Simulation summary

crystal & space group & case & measured & theory & remark & ionization potential (IP) [eV] \\
\hline
Ba2MgF6 & P-3m1 & (10-10) surface, 14.9 Å film & - & DFT-r2SCAN & - & 6.12 \\
(110)-oriented Au1 C2 Na1 surface & P4/mmm & film 7.9 angstroms in thickness & - & DFT (LDA) & - & 5.61 \\
(11-20)-oriented As1 In4 P2 Sb1 surface & P3m1 & film 4.3 angstroms in thickness & - & vdW-DF2 & - & 5.57 \\
Cu2O & P43212 & (101) surface, 10.5 Å film & Cu2O (Pn-3m): ionisation energy 5.15 eV (photoemission threshold) & DFT-PBEsol & doubtful: the cells may differ in a second way, such as a distortion that only some of them made, so their differences needn't come from the stated change & 5.06 \\